Q: What does DFT-PBEsol give for the Ru-Mn compound Ru₂Mn (P3̄m1, #164) (remark: not the ground state)?
A: The atomic volume is 13.0 Å^3/atom.